Simulation summary

| Formula | Space group | Case | Method | Remark | Surface formation energy [J/m^2] |
|---|---|---|---|---|---|
| ordered Ge<sub>0.5</sub>Si<sub>0.5</sub>(01-11) slab | P-3m1, No. 164 | - | r²SCAN | - | 1.25 |
| ordered CdSn<sub>0.5</sub>Ge<sub>0.5</sub>N<sub>2</sub>(100) slab | I-4, No. 82 | - | r²SCAN | - | 2.08 |
| SrPd<sub>3</sub>Ti<sub>4</sub>O<sub>12</sub>(110) slab | Im-3, No. 204 | - | r²SCAN | - | 1.08 |
| B20 PtAl(201) slab | P2<sub>1</sub>3, No. 198 | - | r²SCAN | - | 1.79 |
| KLa<sub>2</sub>Te<sub>3</sub>(10-11) slab | P6<sub>3</sub>/mmc, No. 194 | - | GGA-PBEsol | - | 0.51 |
| Si<sub>15</sub>C<sub>12</sub>N<sub>4</sub>(111) slab | I-43m, No. 217 | - | r²SCAN | may be polar | 3.91 |
| LiTa4Os5 | C2/m | (101) surface | r²SCAN | - | 2.85 |
| V3W2Re2Os2Al | I4/mmm | (107) surface | r²SCAN | - | 3.51 |
| ordered MgTe<sub>0.2</sub>Se<sub>0.6</sub>S<sub>0.2</sub>(102) slab | P1, No. 1 | - | r²SCAN | - | 0.52 |
| MoO3 | Pnma | (302) surface | r2SCAN+U | - | 0.26 |
| BaPtGa(10-11) slab | P-6m2, No. 187 | - | r²SCAN | - | 0.60 |
| Pd<sub>9</sub>Ti<sub>12</sub>Se<sub>8</sub>S<sub>16</sub>(0001) slab | R-3m, No. 166 | - | r²SCAN | - | 0.27 |
| Ba<sub>4</sub>Bi<sub>5</sub>As<sub>2</sub>(102) slab | P2/m, No. 10 | - | r2SCAN+rVV10 | - | 0.42 |
| GaSbO4 | P21/c | (11-1) surface | r²SCAN | - | 1.20 |
| ZnScZr<sub>2</sub>N<sub>2</sub>(10-11) slab | P6<sub>3</sub>/mmc, No. 194 | - | r²SCAN | - | 1.65 |
| Mn<sub>3</sub>NiSb<sub>3</sub>(110) slab | Pnma, No. 62 | - | r²SCAN | - | 0.56 |
| In<sub>5</sub>Bi<sub>3</sub>O(213) slab | I4/mcm, No. 140 | - | r2SCAN+rVV10 | - | 0.47 |
| Cu<sub>3</sub>AsO<sub>4</sub>(112) slab | I-42m, No. 121 | - | r2SCAN+rVV10 | - | 0.22 |
| Zr<sub>5</sub>In<sub>12</sub>Sn<sub>3</sub>(121) slab | I4/m, No. 87 | - | DFT-LDA | - | 1.18 |
| Bi<sub>23</sub>MoAs<sub>8</sub>Te<sub>23</sub>Se(100) slab | P1, No. 1 | - | r2SCAN+rVV10 | - | 0.38 |
| TiRe(210) slab | Pm-3m, No. 221 | - | r²SCAN | - | 3.06 |
| Lu2Mn2B7C | Pmc21 | (111) surface | r²SCAN | - | 2.53 |
| Cs<sub>2</sub>NaYBr<sub>6</sub>(101) slab | P2<sub>1</sub>/c, No. 14 | - | r²SCAN | - | 0.20 |
| ordered ZnSnAs<sub>0.5</sub>P<sub>1.5</sub>(40-1) slab | C2, No. 5 | - | r²SCAN | - | 0.85 |